Computed values

Q: What does r2SCAN give for the (10-1) surface of Mg2V4O9 [C2/c] (ending in half a plane of O over half a plane of O and O)?
A: The vacuum work function is 3.84 eV.